Simulation summary

Calculations on ScFe2Ga (space group Pmma) with r2SCAN yield a unscreened plasma energy of free electrons of 3.71 eV, a least unscreened plasma energy over polarisations of 3.22 eV, a lowest plasmon of 14.68 eV, a plasmonic quality −ε1/ε2 at 633 nm of 0.08, a sunlight absorbed by an opaque piece of 42 % and a daylight through a 10 nm film of 23 %.
With r2SCAN, we obtain for Sc3Ni6Ga2 (space group Im-3m) a unscreened plasma energy of free electrons of 2.19 eV, a lowest plasmon of 14.02 eV, a plasmonic quality −ε1/ε2 at 633 nm of 0.52, a sunlight absorbed by an opaque piece of 38 %, a daylight through a 10 nm film of 21 % and a mean interband ε2 from 800 to 2500 nm of 48.
Calculations on TmAl2 (space group Fd-3m) with r2SCAN yield a unscreened plasma energy of free electrons of 4.07 eV, a lowest plasmon of 15.05 eV, a sunlight absorbed by an opaque piece of 39 %, a daylight through a 10 nm film of 12 % and a mean interband ε2 from 800 to 2500 nm of 31.
With r2SCAN, we obtain for TiIr4Zn2Ga (space group P4/mmm, tetragonal) a unscreened plasma energy of free electrons of 4.84 eV, a least unscreened plasma energy over polarisations of 4.77 eV, a lowest plasmon of 20.02 eV, a sunlight absorbed by an opaque piece of 48 %, a daylight through a 10 nm film of 21 % and a width of hyperbolic range of 0.00 eV.